Simulation summary

| Compound | Case | Method | Remark | C IAO charge (ground state) [e] |
|---|---|---|---|---|
| nitrided SiO2 on the (0001) and (000-1) faces of 4H-SiC | C atom (bonded to 4 Si at 1.88 to 1.98 Å; 2.3 Å from the defect's centre; 1.2 Å into the 4H-SiC from the interface at the Si face (0001) of 4H-SiC) at interstitial H (charge -1; 2.5 Å into the 4H-SiC from the interface at the Si face (0001) of 4H-SiC) in a stack | HSE06 | one small model of the interface | -1.04 |